{"compound": "oxygen vacancy after N addition in the near-interface region of Al2O3 (amorphous) on In2O3(001) (bixbyite)", "system": "located in bixbyite-type In2O3 at a distance of 2.4 Å from interface 1", "method": "HISS", "remark": "one site in one model; a metastable level in HSE06; includes a wider rearrangement of the stack; the same calculation in HSE06 missed its lab check", "E(+2/+1) − E_V in bixbyite In2O3 [eV]": 2.35}